Computed values

DFT-PBEsol gives BaZrSb$_2$O$_8$ [No. 164] (lattice parameters set to BaZrP$_2$O$_8$ values) a wavenumber of the lowest-lying optical phonon at the Brillouin zone centre (negative if imaginary) of -204.3 cm^-1.

LAK predicts that Ru5RhAl6 [P4/mmm] has a computed E$_g$ of 0.00 eV.

r²SCAN+rVV10 predicts that ordered CGe$_{0.5}$Si$_{3.5}$ [No. 160] has an average DOS within approximately ±0.2 eV of the Fermi level of 0.107 states/eV per atom.

DFT-r2SCAN gives ordered Ba$_{0.5}$Sr$_{0.5}$LaAu$_4$ [No. 71] a D$_{calc}$ of 11.15 g/cm³, a mean NN distance of 2.958 Å, a unit-cell edge length a of 4.715 Å, a length of lattice vector b of 8.405 Å, a c-axis lattice parameter of 15.63 Å and an average distance between Ba and its 14 nearest neighbours of 3.584 Å.